Calculated properties

1. Pm-3m ZrRu(110) on P-3m1 ZrSe2(0001): r2SCAN+rVV10 (remark: this method failed a lab check: work of separation) separation work 1.88 J/m²
2. Ag (001) coating on SiC (101̄0) (4H structure): r2SCAN+rVV10 (remark: this method failed its lab check) ideal work of separation (W_sep) 2.09 J/m², adhesion work (no more than twice the surface energy of the metal) 2.09 J/m², wetting angle θ 52 ° [experiment: Ag on SiC: work of adhesion 0.232 J/m² (ceramic, 1283 K, liquid metal, carburated reaction-bonded SiC, sessile drop contact angle)]
3. R-3m MgB9N(0001) on F-43m CdTe(111)B: r2SCAN+rVV10 separation work 1.02 J/m², shortest interfacial contact distance 2.34 Å, dipole-induced potential shift at the interface -0.62 eV
4. cubic ZnGa₂O₄ (100)/hexagonal InN (112̄0): r2SCAN+rVV10 separation work 2.86 J/m², shortest interfacial contact distance 1.90 Å, dipole-induced potential shift at the interface 1.44 eV
5. hexagonal MoSe₂ (0001)/tetragonal AlGaAs₂ (112) [zincblende (110)]: r2SCAN+rVV10 separation work 0.26 J/m², shortest interfacial contact distance 3.52 Å, dipole-induced potential shift at the interface 0.02 eV
6. A15 W (100)/cubic LuS (100): r2SCAN+rVV10 separation work 2.46 J/m², shortest interfacial contact distance 2.60 Å, contact potential difference V_CPD 2.68 eV
7. P4/nmm PrOI(001) on P63/mmc LaSeF(10-10): r2SCAN+rVV10 separation work 0.48 J/m², shortest interfacial contact distance 2.65 Å, dipole-induced potential shift at the interface 0.59 eV
8. orthorhombic Cu₂SnTe₃ (010)/orthorhombic Pd₃Te₂ (010): r2SCAN+rVV10 separation work 0.91 J/m², shortest interfacial contact distance 2.62 Å, contact potential difference V_CPD -0.35 eV
9. orthorhombic Sb₂S₃ (100)/bixbyite Gd₂O₃ (110): r2SCAN+rVV10 separation work 0.62 J/m², shortest interfacial contact distance 2.01 Å, dipole-induced potential shift at the interface 1.54 eV
10. Ag (111) coating on MoN (101̄0) (δ-MoN structure): r2SCAN+rVV10 ideal work of separation (W_sep) 1.49 J/m², adhesion work (no more than twice the surface energy of the metal) 1.49 J/m², wetting angle θ 78 °, interfacial separation 2.04 Å
11. orthorhombic SrSnO₃ (010)/cation-ordered rock-salt Li₃NbO₄ (100): r2SCAN+rVV10 separation work 2.02 J/m², shortest interfacial contact distance 1.97 Å, dipole-induced potential shift at the interface 0.31 eV
12. Fd-3m C(100) on C2/c Nb2O5(111): r2SCAN+rVV10 separation work 1.36 J/m², shortest interfacial contact distance 1.38 Å, dipole-induced potential shift at the interface 0.68 eV